Calculated properties

Within r²SCAN+rVV10, the reaction O-H* + AlMe2(OiPr) → O-AlMe(OiPr)* + CH4 (AlMe2(OiPr) = isopropoxodimethylaluminium) at a full inhibitor layer of acetic acid (bound by AcOH + OH* → C2H3O2* + H2O; 5.4 per nm²), less one molecule per cell, on a-Al2O3 with an OH site density of 7.2 sites/nm² (1.11 nm² cell) (remark: not checked against measurements; one patch of a glass that a learned potential made; the reference layer relaxed to a lower form; the slab has a lower form) is found to have a transition-state level, with the zero of energy at the separated reactants of -0.14 eV, a reaction barrier from the adsorbed state of 1.56 eV, a ΔETS = ETS(with inhibitor) − ETS(without inhibitor), best site on each surface of 1.76 eV, an E(adsorbed products) − E(separated reactants) of -0.80 eV and a ΔEr for non-interacting reactants going to non-interacting products of -1.04 eV. The etch step (*O)3ZrF + HCl(g) → (*O)2ZrClF···*OH (HCl adding across the Zr-O back bond; Zr in place of the reacting Si atom) on SiO2(101) surface in the α-cristobalite phase with a silanol number of 4.9 OH/nm² (single silanols) (1.63 nm² cell) was studied in HSE06-D3(BJ)//r²SCAN+rVV10 with a ωB97M-V cluster correction (remark: r2SCAN+rVV10 missed its lab check on barriers), where its transition-state energy minus the sum of the isolated reactant energies equals -0.12 eV and its reverse barrier equals 0.55 eV. Within HSE06-D3(BJ)//r²SCAN+rVV10, the reaction [C6H3N3]H* + RuO4 → [C6H3N3]ORuO2(OH)* at a full inhibitor layer of benzotriazole (bound by benzotriazole + NH2* → C6H4N3* + NH3; 3.4 per nm²) on a-Si3N4 with 4.3 NH2/nm² and 4.3 NH/nm² (1.16 nm² cell) (remark: not checked against measurements; its edge-sharing tetrahedra may be unusually reactive; one patch of a glass that a learned potential made; the slab has a lower form) is found to have a transition-state level, with the zero of energy at the separated reactants of 0.22 eV, a reaction barrier from the adsorbed state of 0.86 eV and an E(adsorbed products) − E(separated reactants) of -2.23 eV. Within optB88-vdW//r²SCAN+rVV10, the reaction Hf(NMe2)4 → C8H23HfN4* + H* (by C-H scission; Hf(NMe2)4 = tetrakis(dimethylamido)hafnium) at a full inhibitor layer of 2,2,6,6-tetramethyl-3,5-heptanedione (enol) (bound by Hthd → C11H19O2* + ½ H2; 1.3 per nm²), less one molecule per cell, on bare W(110) surface (1.48 nm² cell) (remark: not checked against measurements) is found to have a transition-state level, with the zero of energy at the separated reactants of -2.35 eV, a reaction barrier from the adsorbed state of 0.44 eV, a ΔETS = ETS(with inhibitor) − ETS(without inhibitor), best site on each surface of 0.57 eV and an E(adsorbed products) − E(separated reactants) of -3.29 eV. Within rev-vdW-DF2//r²SCAN+rVV10, the reaction RuO4 → RuO3* + O* at a full inhibitor layer of butyl(dimethylamino)dimethylsilane (bound by SiMe2(nBu)(NMe2) → SiC8H20N* + ½ H2; 1.9 per nm²), less one molecule per cell, on bare Ru(0001) surface (1.57 nm² cell) (remark: not checked against measurements; an unconfirmed saddle) is found to have a transition-state level, with the zero of energy at the separated reactants of -4.62 eV and a ΔETS = ETS(with inhibitor) − ETS(without inhibitor), best site on each surface of -0.08 eV.